* c-elemental silicon, H at an interstitial site (H_i), charge 0, spin 1/2, about D3d symmetry, nucleus: Si with 4 Si at 2.35 to 2.36 Å, 4.15 Å from the atom with the most spin, mean of 6 alike: PBEsol on HSE06 geometries (remark: this charge is never the stable one; probably depends on the cell's size) net unpaired spin inside the atomic Voronoi polyhedron 0.004 electrons